DFT results

Task: estimate the BEEF-vdW result for tetragonal La<sub>2</sub>Pd<sub>5</sub>Si<sub>2</sub> (space group #123).
Answer: DOS within ~0.4 eV of E<sub>F</sub> 0.467 states/eV per atom

Task: estimate the PET-OMat-S+D3(BJ) (machine-learned potential) result for substitutional Pb on the In site (Pb<sub>In</sub>) (site 1 of 4) in monoclinic In<sub>4</sub>Ga<sub>4</sub>Se<sub>7</sub>Te (space group #6) (on 1 of 8 sublattice sites).
Answer: ΔE<sub>sub</sub> 1.03 eV